Calculated properties

With r²SCAN, we obtain for monoclinic IrO₄Ru in P2₁ (2/2 superlattice) an E_f of -1.02 eV per atom.